Computed values

- V_O–La complex (2 La in place of 2 Hf adjacent to the vacancy) near the HfO2/In2O3 interface (both amorphous), 2.0 Å deep in a-HfO2, measured from interface 1: HISS (remark: one site in one model; a lower structure may be missing; a hybrid's energy for a metal is a doubtful reference; not checked against measurements) passivation reaction energy (negative if exothermic) exchanging atoms with double hcp La and hcp Hf (Fermi level at mid-gap of amorphous In2O3) 4.83 eV